## ordered Fe2Si1.5Ge1.5 [C222, no. 21], +0.75% axial strain in the [001] direction
DFT-PBEsol results
cell volume per atom: 12.5 Å³/atom

## Au2CuSb (gold copper antimonide) [P4/mmm, no. 123]
DFT (LDA) results
cell volume per atom: 17.5 Å³/atom

## Bi3MnFeSb3O14 [R-3m, no. 166]
DFT (r2SCAN) results
remark: not the ground state
cell volume per atom: 13.0 Å³/atom

## Y3P2Bi [P-3m1], at 4 GPa
DFT-PBEsol results
cell volume per atom: 23.3 Å³/atom

## Hf5Se4 (hafnium selenide) [I4/m, no. 87]
DFT (r2SCAN) results
cell volume per atom: 21.2 Å³/atom

## MnGe2 (manganese germanide) [P4/mmm, no. 123], spin-restricted
DFT-PBEsol results
cell volume per atom: 14.4 Å³/atom

## Ba3SnO4 [Pmm2]
DFT-PBEsol results
cell volume per atom: 19.2 Å³/atom

## Li2MgSnS4 (lithium magnesium tin sulfide) [I-4, no. 82]
DFT (LDA) results
cell volume per atom: 21.4 Å³/atom

## Sc2GeSe4 [P-1]
DFT-PBEsol results
cell volume per atom: 23.3 Å³/atom

## SnSeS [P4/mbm, no. 127]
mBEEF results
cell volume per atom: 24.4 Å³/atom

## Ag-In-Bi compound Ag2InBi2 [P2_1/m, no. 11]
PET-OMat-S (machine-learned potential) results
cell volume per atom: 26.7 Å³/atom

## ordered Al4.5Ga1.5N [P-3m1, no. 164]
HSEsol results
cell volume per atom: 15.5 Å³/atom